First-principles data

crystal, space group, system, theory, remark, result
the gas-phase reaction Y(OEt)3 + H2O → Y(OH)(OEt)2 + EtOH, -, -, CCSD(T)//PBE0-D3(BJ), not checked against measurements; the saddle lies below the separated products; the reactants first form a complex; the barrier from the reactants' complex may be much higher, "activation enthalpy at 298 K (one step, from separated reactants) -78.8 kJ/mol"
amorphous indium gallium zinc oxide with an atomic ratio of In:Ga:Zn = 2:2:1, -, "O atom (bonded to 1 In and 2 Ga at 1.84 to 2.12 Å) (the higher in coupling of 2 such), melt-quench model no. 4, without defects", HSE06 on r²SCAN geometries, such values missed their lab check; a learned potential made the glass, quadrupole coupling C_Q of ¹⁷O 6.29 MHz
AlN, -, "C incorporated on the N sublattice neighboring B incorporated on the Al sublattice, charge -1, atom: B with 1 C at 1.63 Å and 3 N at 1.69 to 1.74 Å, part of the defect", r2SCAN, -, Bader charge of B (ground state) 2.01 e
beta-Ga2O3, "C2/m, no. 12", "N incorporated on the O sublattice, charge -1, on the O site with 4 Ga at 1.87 to 2.07 Å, atom: Ga with 1 N at 1.85 Å and 3 O at 1.87 Å, 1.8 Å from the defect", r2SCAN, -, Bader charge of Ga (ground state) 1.82 e; change in the Bader charge of Ga (from the perfect crystal) -0.09 e
CH3C(O)OOH + SiH2(GeH3)2 reaction yielding CH3COOH + SiH(OH)(GeH3)2 in water, -, "1 mol dm⁻³ in pure water, undissociated forms, no explicit solvent", DLPNO-CCSD(T)/CBS//B3LYP-D4 plus ωB97M-V/SMD solvation, checked against only a few measurements, Gibbs energy of reaction at 25 °C -413.6 kJ/mol
otherwise H-covered Si(110), -, "reaction Cl* + H* → HCl(g) (recombinative desorption) at two top atoms that surface each other across a trough (Si-Cl and Ge-H), 1.25 nm² cell", rev-vdW-DF2//r²SCAN+rVV10, not checked against measurements, "reaction energy (to the separated products) 2.75 eV; reaction energy (to the adsorbed products, before desorption) 2.53 eV; desorption energy of the gaseous product 0.22 eV"
FeSi-type RuSi, -, Cl incorporated on the Si sublattice, r²SCAN with HSE06 band edges, "an unsure finite-size correction; a level near a band edge may be too shallow; spin-orbit coupling matters here, and is left out; this method missed its lab check", transition level above valence band (+1/0) 0.67 eV; transition level below conduction band (+1/0) 0.07 eV
amorphous InGaO_x (In/Ga = 1/1), -, "O atom (bonded to 3 Ga; 3.22 Å from the defect) at an O vacancy (charge 0; the missing O was bonded to 2 In and 1 Ga; nearest metals In at 1.8 Å, In at 2.3 Å, Ga at 3.0 Å, Ga at 3.1 Å and Ga at 3.3 Å)", HSE06 on r²SCAN geometries, such values missed their lab check; a learned potential made the glass, quadrupole coupling C_Q of ¹⁷O 6.58 MHz